Simulation summary

Ba3Sc2WO9 [P-3m1] by DD-RSH-CAM → calculated max. energy gap near E$_{F}$ 4.946 eV, calculated occupied-unoccupied gap 4.946 eV
Fe$_{6}$AlIn$_{3}$Si$_{6}$ [P1] by r²SCAN → formation energy from the elements 0.00 eV atom⁻¹
Ca$_{4}$TiN$_{4}$ [P$\bar{1}$], titanium-site bismuth ($\mathrm{Bi_{Ti}}$), 1 out of 4 by HSE (remark: doubtful: it includes the strain energy of another functional's geometry) → substitution energy E$_{sub}$ 6.97 eV
beta-FeSO$_{4}$, iron-site gallium ($\mathrm{Ga_{Fe}}$), 1 out of 8 by PBEsol0 (remark: doubtful) → calculated max. energy gap near E$_{F}$ 2.173 eV
CoNiCuAl [F$\bar{4}$3m] by MACE-MPA-0 (machine-learned potential) → G$_{VRH}$ 61.73 GPa, VRH-averaged elastic modulus E 165.0 GPa, elastic tensor component C$_{11}$ 196.9 GPa, elastic tensor component C$_{12}$ 153.8 GPa, elastic tensor component C$_{44}$ 120.6 GPa, VRH Poisson's ratio 0.336
SnSi$_{5}$CGe$_{5}$ [Pmm2], neutral silicon vacancy ($\mathrm{V_{Si}}$) (site 2 of 5), 48-atom supercell by GGA-PBEsol → electronic density of states near the Fermi level (within about 0.4 eV) 0.212 states/eV per atom
Ti$_{5}$MnIr$_{6}$ [Immm], iridium-site palladium ($\mathrm{Pd_{Ir}}$) (13-fold site), 1 out of 12 by MACE-MPA-0 (machine-learned potential) → substitution energy E$_{sub}$ 0.59 eV
Li$_{2}$PbGeSe$_{4}$ [I$\bar{4}$2m], neutral germanium-on-lithium antisite ($\mathrm{Ge_{Li}}$), 32-atom supercell by GGA-PBEsol → calculated max. energy gap near E$_{F}$ 1.142 eV, calculated occupied-unoccupied gap 0.000 eV